Simulation summary

compound, system, method, remark, result
amorphous In-Zn mixed oxide with a molar In-to-Zn ratio of 1:1, "In atom (bonded to 6 O; 3.60 Å from the defect) at an O vacancy holding one H (charge +1; as H on metal; the missing O was bonded to 3 In and 1 Zn; nearest metals Zn at 1.8 Å, In at 2.2 Å, In at 2.3 Å, In at 2.8 Å and In at 2.9 Å)", r2SCAN meta-GGA, "such values missed their lab check, which had only other elements; a learned potential made the glass", indium-115 quadrupolar coupling C_Q 231 MHz; asymmetry parameter of the nuclear quadrupole interaction 0.27
amorphous In-Ga oxide (In:Ga = 2:1), "In atom (bonded to 6 O at 2.12 to 2.25 Å), defect-free, quenched sample 8", HSE06 on r2SCAN geometries, "such values missed their lab check, which had only other elements; a learned potential made the glass", indium-115 quadrupolar coupling C_Q -127 MHz
non-crystalline In–Ga–Zn oxide with [In]:[Ga]:[Zn] = 10:1:1, "In atom (with a share of the trapped electrons; neighbours O at 2.16, 2.22, 2.26 and 2.28 Å; nearest metal In at 2.87 Å; 1.91 Å from the defect) at an O vacancy with one H 2.3 Å away (charge -1; as H on metal; the missing O was bonded to 3 In; the metals nearest to the vacant site are In at 1.5 Å, In at 1.9 Å, In at 2.3 Å, In at 3.1 Å and In at 3.5 Å)", HSE06 on r2SCAN geometries, "such values missed their lab check, which had only other elements; a learned potential made the glass; it may ionize in a larger cell; metals trap two of the electrons, and in HSE06 such forms are almost never as stable as charge +1; the sign means little, as η is near 1", indium-115 quadrupolar coupling C_Q 337 MHz; asymmetry parameter of the nuclear quadrupole interaction 0.90
non-crystalline In–Ga–Zn oxide with [In]:[Ga]:[Zn] = 3:1:1, "In atom (bonded to 4 O; 3.47 Å from the defect) at interstitial H (charge +1; as a hydroxyl; nearest metals In at 2.4 Å, Zn at 2.5 Å, Zn at 2.6 Å, In at 2.6 Å and In at 2.6 Å)", HSE06 on r2SCAN geometries, "such values missed their lab check, which had only other elements; a learned potential made the glass", indium-115 quadrupolar coupling C_Q -137 MHz
amorphous In-Zn oxide (In:Zn = 1:2), "In atom (bonded to 5 O; to 6 O without the defect; 2.88 Å from the defect) at interstitial H (charge -1; as a hydroxyl; nearest metals Zn at 2.2 Å, Zn at 2.5 Å, Zn at 2.6 Å, In at 2.8 Å and In at 2.9 Å)", LAK on r2SCAN geometries, "such values missed their lab check, which had only other elements; a learned potential made the glass; it may ionize in a larger cell; metals trap two of the electrons, and in HSE06 such forms are almost never as stable as charge +1", indium-115 quadrupolar coupling C_Q -230 MHz
amorphous In-Ga oxide (In:Ga = 1:1), "In atom (bonded to 6 O; to 5 O without the defect; 2.79 Å from the defect) at an O vacancy holding two H (charge +2; as one H on metal and a hydroxyl; the missing O was bonded to 2 In and 1 Ga; nearest metals Ga at 1.8 Å, In at 2.3 Å, In at 2.9 Å, In at 3.7 Å and Ga at 3.7 Å)", r2SCAN meta-GGA, "such values missed their lab check, which had only other elements; a learned potential made the glass", indium-115 quadrupolar coupling C_Q 318 MHz; asymmetry parameter of the nuclear quadrupole interaction 0.47
non-crystalline In–Ga–Zn oxide with [In]:[Ga]:[Zn] = 3:2:1, "In atom (bonded to 6 O at 2.12 to 2.49 Å) (the higher in coupling of 2 such), defect-free, quenched sample 3", r2SCAN meta-GGA, "such values missed their lab check, which had only other elements; a learned potential made the glass; the sign means little, as η is near 1", indium-115 quadrupolar coupling C_Q 221 MHz; asymmetry parameter of the nuclear quadrupole interaction 0.92
melt-quenched amorphous InGaZnO₄ (quench rate 3 K/ps), "In atom (bonded to 6 O at 2.12 to 2.24 Å), defect-free, quenched sample 6", r2SCAN meta-GGA, "such values missed their lab check, which had only other elements; a learned potential made the glass; the sign means little, as η is near 1", indium-115 quadrupolar coupling C_Q 87 MHz; asymmetry parameter of the nuclear quadrupole interaction 0.92
amorphous In-Ga oxide (In:Ga = 1:2), "In atom (bonded to 4 O; to 5 O without the defect; 2.73 Å from the defect) at an O vacancy holding one H (charge +1; as H on metal; the missing O was bonded to 2 In and 1 Ga; nearest metals Ga at 1.9 Å, In at 2.7 Å, Ga at 3.0 Å, Ga at 3.2 Å and In at 3.2 Å)", r2SCAN meta-GGA, "such values missed their lab check, which had only other elements; a learned potential made the glass; the sign means little, as η is near 1", indium-115 quadrupolar coupling C_Q 286 MHz; asymmetry parameter of the nuclear quadrupole interaction 0.96
amorphous In-Zn mixed oxide with a molar In-to-Zn ratio of 2:1, "In atom (bonded to 4 O at 2.07 to 2.14 Å), defect-free, quenched sample 6", HSE06 on r2SCAN geometries, "such values missed their lab check, which had only other elements; a learned potential made the glass", indium-115 quadrupolar coupling C_Q 181 MHz
non-crystalline In–Ga–Zn oxide with [In]:[Ga]:[Zn] = 4:1:1, "In atom (bonded to 5 O; to 6 O without the defect; 2.00 Å from the defect) at an O vacancy (charge +2; the missing O was bonded to 4 In; nearest metals In at 2.0 Å, In at 2.6 Å, In at 2.6 Å, In at 2.7 Å and In at 3.6 Å)", HSE06 on r2SCAN geometries, "such values missed their lab check, which had only other elements; a learned potential made the glass; includes a lasting rearrangement of the glass", indium-115 quadrupolar coupling C_Q -259 MHz
amorphous In₂O₃ (a-In₂O₃), "In atom (bonded to 5 O; to 6 O without the defect; 2.52 Å from the defect) at an O vacancy (charge +2; the missing O was bonded to 4 In; nearest metals In at 2.5 Å, In at 2.5 Å, In at 2.5 Å, In at 2.7 Å and In at 3.5 Å)", LAK on r2SCAN geometries, "such values missed their lab check, which had only other elements; a learned potential made the glass", indium-115 quadrupolar coupling C_Q -273 MHz
amorphous In-Ga mixed oxide with a molar In-to-Ga ratio of 3:1, "In atom (bonded to 5 O; 3.52 Å from the defect) at interstitial H (charge -1; as H on metal; nearest metals In at 1.8 Å, In at 2.1 Å, In at 2.3 Å, In at 2.8 Å and In at 3.5 Å)", HSE06 on r2SCAN geometries, "such values missed their lab check, which had only other elements; a learned potential made the glass; usually not the lowest form at this charge", indium-115 quadrupolar coupling C_Q 249 MHz
non-crystalline In–Ga–Zn oxide with [In]:[Ga]:[Zn] = 3:1:2, "In atom (bonded to 6 O; 3.99 Å from the defect) at interstitial H (charge -1; as H on metal; nearest metals Zn at 1.6 Å, Zn at 1.8 Å, Zn at 3.0 Å, Zn at 3.6 Å and Ga at 3.7 Å)", r2SCAN meta-GGA, "such values missed their lab check, which had only other elements; a learned potential made the glass; usually not the lowest form at this charge; includes a lasting rearrangement of the glass", indium-115 quadrupolar coupling C_Q -315 MHz; asymmetry parameter of the nuclear quadrupole interaction 0.30
amorphous In-Zn mixed oxide with a molar In-to-Zn ratio of 1:3, "In atom (bonded to 6 O; 3.52 Å from the defect) at interstitial H (charge -1; as H on metal; nearest metals Zn at 1.6 Å, In at 1.9 Å, Zn at 2.7 Å, Zn at 3.0 Å and Zn at 3.1 Å)", LAK on r2SCAN geometries, "such values missed their lab check, which had only other elements; a learned potential made the glass; usually not the lowest form at this charge; the sign means little, as η is near 1", indium-115 quadrupolar coupling C_Q -336 MHz
amorphous In-Zn oxide (In:Zn = 1:5), "In atom (bonded to 6 O; 3.05 Å from the defect) at an O vacancy (charge +2; the missing O was bonded to 4 Zn; nearest metals Zn at 1.7 Å, Zn at 2.4 Å, Zn at 2.7 Å, Zn at 2.9 Å and In at 3.1 Å)", LAK on r2SCAN geometries, "such values missed their lab check, which had only other elements; a learned potential made the glass; includes a lasting rearrangement of the glass", indium-115 quadrupolar coupling C_Q 117 MHz